Simulation summary

HSE06 predicts that AlMo2 (P-3m1, trigonal) has a formation energy per atom of -0.2 eV atom⁻¹. r²SCAN predicts that Al2BNdOs2 (P4/mmm, tetragonal) has a formation energy per atom of -0.6 eV atom⁻¹. LDA predicts that Hf2KN3 (P-3m1, trigonal) (remark: doubtful: it includes the strain energy of another functional's geometry) has a formation energy per atom of -2.0 eV atom⁻¹. r²SCAN gives CrGe2 (P6222) a formation energy per atom of 0.3 eV atom⁻¹. HSE06 gives Al2C2NbTi3 (P3m1, trigonal) a formation energy per atom of -0.8 eV atom⁻¹. vdW-DF3-opt1 gives CuMgScZn (F-43m, cubic) a formation energy per atom of -0.3 eV atom⁻¹. PBEsol predicts that AlN2Sc (P-3m1, trigonal) has a formation energy per atom of -1.7 eV atom⁻¹. rev-vdW-DF2 predicts that AsBi2SbTi4 (P2/m, monoclinic) (remark: doubtful: it includes the strain energy of another functional's geometry) has a formation energy per atom of -0.3 eV atom⁻¹. LDA gives LaPSeY (R3m, rhombohedral) a formation energy per atom of -1.9 eV atom⁻¹. MS2 predicts that CdOSrTe (Cmc2_1, orthorhombic) (remark: doubtful: it includes the strain energy of another functional's geometry) has a formation energy per atom of -1.5 eV atom⁻¹. HSE06 gives MoV (Cmm2, orthorhombic) (remark: doubtful: it includes the strain energy of another functional's geometry) a formation energy per atom of -0.1 eV atom⁻¹. RPA@PBEsol predicts that MnFeIn2 (Fm-3m) (remark: doubtful: it includes the strain energy of another functional's geometry) has a formation energy per atom of 0.2 eV atom⁻¹. OFR2 predicts that AlAu5In (P4/mmm, tetragonal) has a formation energy per atom of -0.2 eV atom⁻¹. MS0 gives Co3Nb2Ni3 (C222, orthorhombic) a formation energy per atom of -0.3 eV atom⁻¹. PBEsol predicts that Hg2SSe (Cmmm, orthorhombic) has a formation energy per atom of -0.2 eV atom⁻¹. HSE06 predicts that Sr2Ag2PAs (P-6m2) has a formation energy per atom of -0.9 eV atom⁻¹.